Calculated properties

Q: What does rev-vdW-DF2 with spin-orbit coupling give for a vdW bilayer of In₂S₃ with α-In₂Se₃-type layers stacked AbBcA BaCcB and their four-coordinate sides pointing away from each other (layers pressed together at 4 GPa, registry given from bottom to top, anions as capital letters) (remark: not checked against measurements; a layer's own planes slip at some shifts, so it may keep its form only by symmetry)?
A: The ΔV (electrostatic potential averaged over atomic sites, top layer − bottom layer) is 25.6 mV.